First-principles data

Calculations on an O atom (bonded to 2 In, 1 Ga and 1 Zn; 2.78 Å from the defect) at interstitial H (charge -1; as H on metal; nearest metals Zn at 1.7 Å, In at 2.0 Å, Zn at 2.1 Å, Ga at 2.7 Å and Ga at 3.4 Å) in a-InGaZnO4 model prepared by cooling at 270 K/ps with HSE06 on r2SCAN geometries (remark: such values missed their lab check; a learned potential made the glass; usually not the lowest form at this charge) yield a quadrupole coupling C_Q of ¹⁷O of -2.24 MHz.